{"formula": "cubic BAs", "sg": "F-43m", "case": "interstitial Co, charge +1, 2 unpaired electrons, no free-carrier scattering, 1e20 defects/cm³", "xc": "r2SCAN + T-matrix and Boltzmann transport", "remark": "this method missed its lab check on dopants that give free carriers; leaves out scattering by the defect's spin or reorientation", "lattice thermal conductivity at 300 K with a boundary scattering length of 20 nm [W m-1 K-1]": 17.6, "lattice thermal conductivity at 300 K with a boundary scattering length of 100 nm [W m-1 K-1]": 43.7, "lattice thermal conductivity at 300 K with a boundary scattering length of 1000 nm [W m-1 K-1]": 84.8}
{"formula": "β-Ga2O3", "case": "gallium-site bismuth, neutral defects on octahedrally coordinated Ga sites at 1×10²⁰ cm⁻³, orientation-averaged", "xc": "r2SCAN + T-matrix and Boltzmann transport", "remark": "this method missed its lab check", "lattice thermal conductivity at 300 K with a boundary scattering length of 20 nm [W m-1 K-1]": 5.02, "lattice thermal conductivity at 300 K with a boundary scattering length of 100 nm [W m-1 K-1]": 7.17, "lattice thermal conductivity at 300 K with a boundary scattering length of 1000 nm [W m-1 K-1]": 9.75}
{"formula": "Ge", "case": "substitutional niobium impurity, 1E20 defects/cm3 of charge +1, Nb shifted off its lattice site (interstitial-like, adjacent vacancy), phonon scattering by carriers not included", "xc": "HSE06 (partly with r2SCAN force constants) + T-matrix and Boltzmann transport", "remark": "the same calculation in r2SCAN missed its lab check on dopants that give free carriers; rough, as its electronic state depends on the k-points; the force constants are rough", "lattice thermal conductivity at 300 K with a boundary scattering length of 20 nm [W m-1 K-1]": 5.20, "lattice thermal conductivity at 300 K with a boundary scattering length of 100 nm [W m-1 K-1]": 8.66, "lattice thermal conductivity at 300 K with a boundary scattering length of 1000 nm [W m-1 K-1]": 15.1}
{"formula": "cubic BP", "case": "carbon interstitial, neutral, defect concentration 1 × 10²⁰ cm⁻³", "xc": "r2SCAN + T-matrix and Boltzmann transport", "remark": "this method missed its lab check", "lattice thermal conductivity at 300 K with defect scattering from force-constant changes only (defect mass neglected) [W m-1 K-1]": 144}
{"formula": "4H-SiC", "case": "carbon-site chlorine, 4H structure, h site of the C sublattice, defect charge -1, 1 × 10^20 defects per cm³, scattering by free carriers omitted, mean over directions", "xc": "HSE06 (partly with r2SCAN force constants) + T-matrix and Boltzmann transport", "remark": "the same calculation in r2SCAN missed its lab check on dopants that give free carriers; from a small supercell, whose images affect the defect strongly", "lattice thermal conductivity κ_L at 300 K in the mass-only approximation for defect scattering [W m-1 K-1]": 350}
{"formula": "monoclinic ZrO2", "case": "zirconium-site germanium, defect charge q = 0, orientation-averaged", "xc": "PBEsol (partly with r2SCAN force constants) + T-matrix and Boltzmann transport", "remark": "the same calculation in r2SCAN missed its lab check; the host's anharmonic force constants fit less well than usual", "300 K lattice thermal conductivity at a defect density of 1E17 cm-3 [W m-1 K-1]": 10.7, "phononic thermal conductivity at 300 K with 1 × 10¹⁸ defects per cubic centimeter [W m-1 K-1]": 10.7, "κ_ph (T = 300 K, n_def = 1 × 10¹⁹ cm⁻³) [W m-1 K-1]": 10.6, "phonon thermal conductivity at 300 K and a defect density of 1 × 10²⁰ cm⁻³ [W m-1 K-1]": 9.77, "lattice thermal conductivity κ_L (300 K, 1e21 defects/cm³) [W m-1 K-1]": 6.54}
{"formula": "zinc-blende Ge0.5Si0.5", "case": "silicon-site iridium, modeled as ordered, q = +1 defects at 1E20/cm³, no phonon scattering by electrons or holes", "xc": "PBEsol (partly with r2SCAN force constants) + T-matrix and Boltzmann transport", "remark": "the same calculation in r2SCAN missed its lab check on dopants that give free carriers; from a small supercell, whose images affect the defect strongly; the real, disordered material conducts heat much less well", "lattice thermal conductivity at 300 K with a boundary scattering length of 20 nm [W m-1 K-1]": 7.11, "lattice thermal conductivity at 300 K with a boundary scattering length of 100 nm [W m-1 K-1]": 13.7, "lattice thermal conductivity at 300 K with a boundary scattering length of 1000 nm [W m-1 K-1]": 21.3}
{"formula": "ZnO", "case": "zinc-site cobalt, uncharged, 3 unpaired electrons per defect, mean over crystal directions", "xc": "HSE06 (partly with r2SCAN force constants) + T-matrix and Boltzmann transport", "remark": "the same calculation in r2SCAN missed its lab check; leaves out scattering by the defect's spin or reorientation; the change in the bonds probably reaches beyond the atoms calculated", "300 K lattice thermal conductivity at a defect density of 1E17 cm-3 [W m-1 K-1]": 54.2, "phononic thermal conductivity at 300 K with 1 × 10¹⁸ defects per cubic centimeter [W m-1 K-1]": 54.1, "κ_ph (T = 300 K, n_def = 1 × 10¹⁹ cm⁻³) [W m-1 K-1]": 54.1, "phonon thermal conductivity at 300 K and a defect density of 1 × 10²⁰ cm⁻³ [W m-1 K-1]": 53.8, "lattice thermal conductivity κ_L (300 K, 1e21 defects/cm³) [W m-1 K-1]": 51.2}
{"formula": "ZnInGaO4", "sg": "R3m", "case": "zinc-site cerium, ordered approximant, 1e20 defects/cc, each with charge +2, excl. free-carrier scattering, directional avg.", "xc": "HSE06 (partly with r2SCAN force constants) + T-matrix and Boltzmann transport", "remark": "the same calculation in r2SCAN missed its lab check on dopants that give free carriers; the defect's scattering is probably a little low; the real, disordered material conducts heat much less well", "lattice thermal conductivity at 300 K with a boundary scattering length of 20 nm [W m-1 K-1]": 4.69, "lattice thermal conductivity at 300 K with a boundary scattering length of 100 nm [W m-1 K-1]": 7.11, "lattice thermal conductivity at 300 K with a boundary scattering length of 1000 nm [W m-1 K-1]": 10.4}
{"formula": "GaSb", "case": "vacancy on the Sb sublattice, [defect] = 1×10²⁰ cm⁻³, q = +1, ignoring scattering from mobile carriers", "xc": "PBEsol (partly with r2SCAN force constants) + T-matrix and Boltzmann transport", "remark": "the same calculation in r2SCAN missed its lab check on dopants that give free carriers; the defect's scattering is probably a little low; from a small supercell, whose images affect the defect strongly; the host's gap nearly or wholly closes in this functional; a lower structure may have been missed; this charge state may not be the stable one", "lattice thermal conductivity at 300 K with a boundary scattering length of 20 nm [W m-1 K-1]": 2.37, "lattice thermal conductivity at 300 K with a boundary scattering length of 100 nm [W m-1 K-1]": 3.55, "lattice thermal conductivity at 300 K with a boundary scattering length of 1000 nm [W m-1 K-1]": 5.20}
{"formula": "AlN", "case": "phosphorus interstitial, defects of charge +5, no scattering by free electrons or holes, mean over crystal directions", "xc": "r2SCAN + T-matrix and Boltzmann transport", "remark": "this method missed its lab check on dopants that give free carriers; the defect's scattering is probably a little low; its structure depends on the supercell's size", "300 K lattice thermal conductivity at a defect density of 1E17 cm-3 [W m-1 K-1]": 343, "phononic thermal conductivity at 300 K with 1 × 10¹⁸ defects per cubic centimeter [W m-1 K-1]": 333, "κ_ph (T = 300 K, n_def = 1 × 10¹⁹ cm⁻³) [W m-1 K-1]": 265, "phonon thermal conductivity at 300 K and a defect density of 1 × 10²⁰ cm⁻³ [W m-1 K-1]": 132, "lattice thermal conductivity κ_L (300 K, 1e21 defects/cm³) [W m-1 K-1]": 49.6}
{"formula": "GaN", "case": "gallium-site bismuth, [defect] = 1×10²⁰ cm⁻³, q = +2, ignoring scattering from mobile carriers", "xc": "HSE06 (partly with r2SCAN force constants) + T-matrix and Boltzmann transport", "remark": "the same calculation in r2SCAN missed its lab check on dopants that give free carriers; the defect's scattering is probably a little low; from a small supercell, whose images affect the defect strongly", "in-plane (⊥ c) lattice thermal conductivity at 300 K [W m-1 K-1]": 94.2, "c-axis lattice thermal conductivity κ_L at 300 K [W m-1 K-1]": 89.6}
{"formula": "InP", "case": "arsenic interstitial, charge state q = 0, spin S = 1/2", "xc": "r2SCAN + T-matrix and Boltzmann transport", "remark": "this method missed its lab check; leaves out scattering by the defect's spin or reorientation; its structure depends on the supercell's size", "300 K lattice thermal conductivity at a defect density of 1E17 cm-3 [W m-1 K-1]": 63.0, "phononic thermal conductivity at 300 K with 1 × 10¹⁸ defects per cubic centimeter [W m-1 K-1]": 55.1, "κ_ph (T = 300 K, n_def = 1 × 10¹⁹ cm⁻³) [W m-1 K-1]": 34.8, "phonon thermal conductivity at 300 K and a defect density of 1 × 10²⁰ cm⁻³ [W m-1 K-1]": 16.3, "lattice thermal conductivity κ_L (300 K, 1e21 defects/cm³) [W m-1 K-1]": 5.79}
{"formula": "bixbyite In2O3", "case": "oxygen-site phosphorus, 1E20 defects/cm3 of charge +3, P shifted off its lattice site (interstitial-like, adjacent vacancy), phonon scattering by carriers not included", "xc": "r2SCAN + T-matrix and Boltzmann transport", "remark": "this method missed its lab check on dopants that give free carriers", "lattice thermal conductivity κ_L at 300 K in the mass-only approximation for defect scattering [W m-1 K-1]": 13.4}
{"formula": "monoclinic HfO2", "sg": "P21/c", "case": "interstitial As, charge +3, no free-carrier scattering, 1e20 defects/cm³, averaged over directions", "xc": "r2SCAN + T-matrix and Boltzmann transport", "remark": "this method missed its lab check on dopants that give free carriers; the defect's scattering is probably a little low; the host's anharmonic force constants fit less well than usual", "lattice thermal conductivity at 300 K with a boundary scattering length of 20 nm [W m-1 K-1]": 4.21, "lattice thermal conductivity at 300 K with a boundary scattering length of 100 nm [W m-1 K-1]": 6.11, "lattice thermal conductivity at 300 K with a boundary scattering length of 1000 nm [W m-1 K-1]": 8.43}
{"formula": "GaAs", "case": "chromium interstitial, charge state +1, 5 unpaired electrons, free-carrier scattering neglected", "xc": "PBEsol (partly with r2SCAN force constants) + T-matrix and Boltzmann transport", "remark": "the same calculation in r2SCAN missed its lab check on dopants that give free carriers; the defect's scattering is probably a little low; leaves out scattering by the defect's spin or reorientation", "300 K lattice thermal conductivity at a defect density of 1E17 cm-3 [W m-1 K-1]": 35.9, "phononic thermal conductivity at 300 K with 1 × 10¹⁸ defects per cubic centimeter [W m-1 K-1]": 35.5, "κ_ph (T = 300 K, n_def = 1 × 10¹⁹ cm⁻³) [W m-1 K-1]": 32.3, "phonon thermal conductivity at 300 K and a defect density of 1 × 10²⁰ cm⁻³ [W m-1 K-1]": 21.7, "lattice thermal conductivity κ_L (300 K, 1e21 defects/cm³) [W m-1 K-1]": 9.75}
{"formula": "InN", "case": "indium-site molybdenum, direction-averaged, q = +3, n_def = 1e20 cm⁻³, carrier-phonon scattering not included", "xc": "PBEsol (partly with r2SCAN force constants) + T-matrix and Boltzmann transport", "remark": "the same calculation in r2SCAN missed its lab check on dopants that give free carriers; the defect's scattering is probably a little low; the change in the bonds probably reaches beyond the atoms calculated; from a small supercell, whose images affect the defect strongly; the host's gap nearly or wholly closes in this functional", "LTC at 300 K with the defect modelled solely by changes in interatomic force constants [W m-1 K-1]": 50.2}
{"formula": "beta-Si3N4", "case": "nitrogen-site selenium, N 2c site on the threefold axis, -1 charge state, free-carrier scattering neglected, defect concentration 1 × 10²⁰ cm⁻³, directionally averaged", "xc": "PBEsol (partly with r2SCAN force constants) + T-matrix and Boltzmann transport", "remark": "the same calculation in r2SCAN missed its lab check on dopants that give free carriers; the defect's scattering is probably a little low; may not be converged in the phonon mesh; this method makes the pure crystal's conductivity far too high", "LTC at 300 K with the defect modelled solely by changes in interatomic force constants [W m-1 K-1]": 87.4}
{"formula": "MgO", "case": "oxygen-site boron, defect conc. 1E20/cm³, zero charge, 3 unpaired e⁻", "xc": "PBEsol (partly with r2SCAN force constants) + T-matrix and Boltzmann transport", "remark": "the same calculation in r2SCAN missed its lab check; leaves out scattering by the defect's spin or reorientation", "lattice thermal conductivity κ_L at 300 K in the mass-only approximation for defect scattering [W m-1 K-1]": 53.8, "LTC at 300 K with the defect modelled solely by changes in interatomic force constants [W m-1 K-1]": 45.8}
{"formula": "ZnTe", "case": "zinc-site germanium, uncharged", "xc": "r2SCAN + T-matrix and Boltzmann transport", "remark": "this method missed its lab check", "300 K lattice thermal conductivity at a defect density of 1E17 cm-3 [W m-1 K-1]": 17.8, "phononic thermal conductivity at 300 K with 1 × 10¹⁸ defects per cubic centimeter [W m-1 K-1]": 16.3, "κ_ph (T = 300 K, n_def = 1 × 10¹⁹ cm⁻³) [W m-1 K-1]": 12.3, "phonon thermal conductivity at 300 K and a defect density of 1 × 10²⁰ cm⁻³ [W m-1 K-1]": 7.40, "lattice thermal conductivity κ_L (300 K, 1e21 defects/cm³) [W m-1 K-1]": 3.15}
{"formula": "C", "sg": "Fd-3m", "case": "Sr on C's site, charge +1, 3 unpaired electrons, no free-carrier scattering", "xc": "PBEsol (partly with r2SCAN force constants) + T-matrix and Boltzmann transport", "remark": "the same calculation in r2SCAN missed its lab check on dopants that give free carriers; leaves out scattering by the defect's spin or reorientation; from a small supercell, whose images affect the defect strongly", "300 K lattice thermal conductivity at a defect density of 1E17 cm-3 [W m-1 K-1]": 2280, "phononic thermal conductivity at 300 K with 1 × 10¹⁸ defects per cubic centimeter [W m-1 K-1]": 2090, "κ_ph (T = 300 K, n_def = 1 × 10¹⁹ cm⁻³) [W m-1 K-1]": 1350, "phonon thermal conductivity at 300 K and a defect density of 1 × 10²⁰ cm⁻³ [W m-1 K-1]": 401}
{"formula": "α-Al2O3", "sg": "R-3c", "case": "interstitial Cu, charge +2, 1 unpaired electron, no free-carrier scattering, 1e20 defects/cm³", "xc": "HSE06 (partly with r2SCAN force constants) + T-matrix and Boltzmann transport", "remark": "the same calculation in r2SCAN missed its lab check on dopants that give free carriers; the defect's scattering is probably a little low; leaves out scattering by the defect's spin or reorientation", "in-plane (⊥ c) lattice thermal conductivity at 300 K [W m-1 K-1]": 26.1, "c-axis lattice thermal conductivity κ_L at 300 K [W m-1 K-1]": 27.2}
{"formula": "GaP", "case": "phosphorus-site chlorine, neutral, Cl relaxed off-center, defect concentration 1 × 10²⁰ cm⁻³", "xc": "r2SCAN + T-matrix and Boltzmann transport", "remark": "this method missed its lab check; rough, as an atom is too loosely held to be harmonic", "lattice thermal conductivity at 300 K with a boundary scattering length of 20 nm [W m-1 K-1]": 5.13, "lattice thermal conductivity at 300 K with a boundary scattering length of 100 nm [W m-1 K-1]": 8.80, "lattice thermal conductivity at 300 K with a boundary scattering length of 1000 nm [W m-1 K-1]": 12.9}
{"formula": "wurtzite BeO", "sg": "P63mc", "case": "oxygen-site arsenic, neutral defect, S = 1/2, concentration 1 × 10²⁰ cm⁻³, directionally averaged", "xc": "r2SCAN + T-matrix and Boltzmann transport", "remark": "this method missed its lab check; leaves out scattering by the defect's spin or reorientation", "lattice thermal conductivity at 300 K with a boundary scattering length of 20 nm [W m-1 K-1]": 37.1, "lattice thermal conductivity at 300 K with a boundary scattering length of 100 nm [W m-1 K-1]": 67.7, "lattice thermal conductivity at 300 K with a boundary scattering length of 1000 nm [W m-1 K-1]": 93.4}
{"formula": "cubic AlP", "case": "aluminum-site ruthenium, [defect] = 1×10²⁰ cm⁻³, q = +1, ignoring scattering from mobile carriers", "xc": "PBEsol (partly with r2SCAN force constants) + T-matrix and Boltzmann transport", "remark": "the same calculation in r2SCAN missed its lab check on dopants that give free carriers; the defect's scattering is probably a little low", "LTC at 300 K with the defect modelled solely by changes in interatomic force constants [W m-1 K-1]": 69.6}
{"formula": "ZnSe", "case": "selenium-site arsenic, q = -1, without phonon-carrier scattering", "xc": "PBEsol (partly with r2SCAN force constants) + T-matrix and Boltzmann transport", "remark": "the same calculation in r2SCAN missed its lab check on dopants that give free carriers; the defect's scattering is probably a little low; the change in the bonds probably reaches beyond the atoms calculated", "300 K lattice thermal conductivity at a defect density of 1E17 cm-3 [W m-1 K-1]": 18.2, "phononic thermal conductivity at 300 K with 1 × 10¹⁸ defects per cubic centimeter [W m-1 K-1]": 18.1, "κ_ph (T = 300 K, n_def = 1 × 10¹⁹ cm⁻³) [W m-1 K-1]": 18.1, "phonon thermal conductivity at 300 K and a defect density of 1 × 10²⁰ cm⁻³ [W m-1 K-1]": 17.3, "lattice thermal conductivity κ_L (300 K, 1e21 defects/cm³) [W m-1 K-1]": 13.8}